DFT results

formula; case; functional; remark; result
Si vacancy with added 4 H near the interface of SiO2 on 4H-SiC(11-20); 4H-SiC side, 2.3 Å from interface no. 1; HISS; "one site in one model; not checked against measurements"; binding energy (positive if bound) relative to 4 free H atoms (Fermi level at the CBM of 4H-SiC) 13.81 eV
V_Si(H)_4 complex in the near-interface region of Si3N4 on Si(001); distance from interface 1 into the Si: 3.8 Å; r2SCAN; "one site in one model; the defect moves or rebonds away from this site; includes a wider rearrangement of the stack; not checked against measurements"; binding energy (positive if bound) relative to 4 free H atoms (Fermi level at the CBM of Si) 11.73 eV